Simulation summary

## the reaction SiI3CH3* → SiI2CH3* + I* on Si-terminated ZrSi2(021) (axes c < a < b)
optB88-vdW//rev-vdW-DF2 results
remark: not checked against measurements
reaction energy for separately adsorbed reactants and products: -1.71 eV

## pristine Mo(110), reaction Mo(MeCp)(CO)2(NO) → O* + C8H7MoNO2* (Mo(MeCp)(CO)2(NO) = dicarbonyl(methylcyclopentadienyl)(nitrosyl)molybdenum) at a full inhibitor layer of butanethiol (bound by BuSH → C4H9S* + ½ H2; 5.9 per nm²), less one molecule per cell,, lateral cell area: 1.54 nm²
optB88-vdW//r2SCAN+rVV10 results
remark: not checked against measurements; the inhibitors move aside, over an unknown barrier
reaction energy from the separated reactants to the adsorbed products: -4.03 eV

## CHC* + O* → C2* + OH* on Ir(211)
RPBE//rev-vdW-DF2 results
remark: not checked against measurements
reaction energy for separately adsorbed reactants and products: 0.54 eV

## pristine Ru(0001), reaction Hf(NMe2)4 → C8H23HfN4* + H* (by C-H scission; Hf(NMe2)4 = tetrakis(dimethylamido)hafnium) at a full inhibitor layer of trimethoxy(propyl)silane (bound by Si(nPr)(OMe)3 → SiC6H15O3* + ½ H2; 1.9 per nm²), less one molecule per cell,, lateral cell area: 1.57 nm²
rev-vdW-DF2//r2SCAN+rVV10 results
remark: not checked against measurements
reaction energy from the separated reactants to the adsorbed products: -1.93 eV

## clean AlN(11-20), reaction Mg (adatom) + Al (top layer) → Mg (top layer) + Al (adatom) (an adatom's exchange into the top layer), 1.07 nm² cell
ωB97M-V//r2SCAN+rVV10 results
remark: not checked against measurements
ΔrE: 0.54 eV

## dissociation of adsorbed CH2NH into adsorbed CHNH and adsorbed H on the Ru/Si-terminated (110) surface of CsCl-type RuSi
optB88-vdW//rev-vdW-DF2 results
remark: not checked against measurements
reaction energy for separately adsorbed reactants and products: 0.19 eV

## loss of one H atom from adsorbed BH3 to the Rh(111) surface, leaving BH2* and H*, at a chlorine precoverage of 7.0 atoms per nm², simulation cell of 1.01 nm² in the surface plane
RPBE//rev-vdW-DF2 results
remark: not checked against measurements
reaction energy for separately adsorbed reactants and products: -0.28 eV

## conversion of adsorbed Mo(NH2)Cl3 to adsorbed Mo(HCl)(NH)Cl2 on Mo/N-terminated β-Mo2N(001)
optB88-vdW//rev-vdW-DF2 results
remark: this method puts whole depositions too far uphill
reaction energy for separately adsorbed reactants and products: 2.30 eV

## otherwise clean GaN(10-10), reaction H* + H* → H2(g) (recombinative desorption) at two bonded surface atoms (Al-H and N-H), 1.32 nm² cell
r2SCAN+rVV10 results
remark: not checked against measurements
reaction energy to the separated products: 1.73 eV
surface reaction energy excluding product desorption: 1.46 eV
energy cost of desorbing the gaseous product from the surface: 0.27 eV

## amorphous SiO2 with 4.1 OH per nm², reaction [C4H9O3P]H* + Ru(EtCp)(dmpd) → [C4H9O3P]Ru(EtCp)* + Hdmpd (Ru(EtCp)(dmpd) = (2,4-dimethylpentadienyl)(ethylcyclopentadienyl)ruthenium) at a full inhibitor layer of butylphosphonic acid (bound by BuPO3H2 + OH* → PC4H10O3* + H2O; 3.4 per nm²), 1.45 nm² cell
r2SCAN+rVV10 results
remark: not checked against measurements; one patch of a glass that a learned potential made; the slab has a lower form
reaction energy from the separated reactants to the adsorbed products: -0.42 eV

## pristine Cu(111), reaction Zr(NMe2)4 → C8H23N4Zr* + H* (by C-H scission; Zr(NMe2)4 = tetrakis(dimethylamido)zirconium) at a full inhibitor layer of acetic acid (bound by AcOH → C2H3O2* + ½ H2; 6.7 per nm²), less one molecule per cell,, lateral cell area: 1.48 nm²
r2SCAN+rVV10 results
remark: not checked against measurements; the inhibitors move aside, over an unknown barrier
reaction energy from the separated reactants to the adsorbed products: -1.13 eV

## hydroxylated m-ZrO2(-111) with 4.5 bridging OH/nm², reaction [C2H5O]* + HfCl4 → Cl* + [C2H5O]HfCl3* at a full inhibitor layer of ethanol (bound by EtOH + OH* → C2H5O* + H2O; 4.5 per nm²), lateral cell area: 1.33 nm²
rev-vdW-DF2//r2SCAN+rVV10 results
remark: not checked against measurements; other bonds change too; the separated products may be too high
ΔE_rxn (separated reactants → separated products): -0.27 eV

## the reaction PO* → O* + P* on Si-terminated Mo3Si(110)
r2SCAN+rVV10//rev-vdW-DF2 results
remark: not checked against measurements
reaction energy for separately adsorbed reactants and products: -0.82 eV

## surface reaction CHCHCH_ads → C2H2_ads + CH_ads at the Al/Ni-terminated (110) surface of NiAl
r2SCAN+rVV10//rev-vdW-DF2 results
remark: not checked against measurements
reaction energy for separately adsorbed reactants and products: 0.00 eV

## amorphous Na2Si2O5, reaction Si-O + H2O → Si-OH + H-O of one molecule with one Si-O bond, at one 1.67 Å bond picked for a low product, with the attacked Si bonded to 4 O, and the leaving O to 2 Si and 1 Na at angles of 92° and 150° to the bond
r2SCAN on r2SCAN+rVV10 geometries results
remark: the same calculation in r2SCAN+rVV10 missed its lab check on reaction energies; a learned potential made the glass; other bonds change too; the search is unsure in glasses with a metal
net reaction energy E_rxn (reference: molecule in vacuum and empty glass matrix, negative values favorable): -1.24 eV

## SiHF3* → SiF3* + H* on the Si-terminated NiSi2(111) surface
optB88-vdW//rev-vdW-DF2 results
remark: not checked against measurements
reaction energy for separately adsorbed reactants and products: -0.59 eV